DFT results

Be15InSn16P32 (P-4) by r²SCAN -> formation energy from the elements -0.27 eV per atom
barium hexaselenohypodiphosphate (P21/c) by an optimally tuned hybrid (PBE-based, with a spin-orbit correction) -> calculated Eg,dir − Eg,fund (OT hybrid functional) 0.05 eV